Calculated properties

crystal; case; method; remark; result
gas-phase reaction SiI4 + H2O → SiI3(OH) + HI; -; PBE0-D3(BJ); -; "ΔH_rxn at 298 K -12.8 kJ/mol; reaction entropy at 298 K and 1 bar 24 J/(mol K)"
insertion reaction RhCl(PF3)2 + SiF2 → Rh(SiClF2)(PF3)2 in the gas phase; -; r²SCAN-D4//ωB97X-D3(BJ); "the same calculation in ωB97M-V missed its lab check on transition metals' reaction enthalpies; the bond is only partly broken in the product"; Δ_rH(298 K) -228.2 kJ/mol
gas-phase reaction MoOBr3 + NH3 → MoOBr2(NH2) + HBr; -; CCSD(T)//PBE0-D3(BJ); not checked against measurements; ΔH_rxn at 298 K 43.1 kJ/mol
gas-phase reaction GeMe3(OMe) → GeHMe3 + HCHO; -; CCSD(T)//PBE0-D3(BJ); not checked against measurements; ΔH_rxn at 298 K 125.9 kJ/mol
gas-phase reaction HiPr-amd → CH3CH(CH3)NHC(CH3)NCHCH3 + CH3; HiPr-amd: N,N'-diisopropylacetamidine; ωB97M(2)//PBE0-D3(BJ); not checked against measurements; Δ_rH(298 K) 324.9 kJ/mol
gas-phase oxidative addition WCp2 + H2 → WH2Cp2; -; ωB97M-V//ωB97X-D3(BJ); "this method missed its lab check on transition metals' reaction enthalpies; strong spin-orbit coupling is left out"; "Δ_rH(298 K) -163.7 kJ/mol; Gibbs free energy of the products relative to the reactants at 100 °C and 1 bar -108.8 kJ/mol; Gibbs free energy of the products relative to the reactants at 200 °C and 1 bar -94.1 kJ/mol; Gibbs free energy of the products relative to the reactants at 300 °C and 1 bar -79.3 kJ/mol; Gibbs free energy of the products relative to the reactants at 400 °C and 1 bar -64.4 kJ/mol"
gas-phase ligand exchange Ru(C2H5)Cp(CO)2 + AlH(CH3)2 → RuHCp(CO)2 + Al(C2H5)(CH3)2; -; ωB97M-V//ωB97X-D3(BJ); not checked against measurements; "Δ_rH(298 K) -60.3 kJ/mol; Gibbs free energy of the products relative to the reactants at 100 °C and 1 bar -65.4 kJ/mol; Gibbs free energy of the products relative to the reactants at 200 °C and 1 bar -66.6 kJ/mol; Gibbs free energy of the products relative to the reactants at 300 °C and 1 bar -67.8 kJ/mol; Gibbs free energy of the products relative to the reactants at 400 °C and 1 bar -68.9 kJ/mol"
gas-phase reaction Hf(OMe)3(OiPr) → Hf(OH)(OMe)3 + propene; -; CCSD(T)//PBE0-D3(BJ); not checked against measurements; ΔH_rxn at 298 K 66.6 kJ/mol